Computed values

At the DFT-PBEsol level, the (100) surface of FeNi6 (C2/m) (8.2 Å film) shows a net moment of 0.97 μB/atom.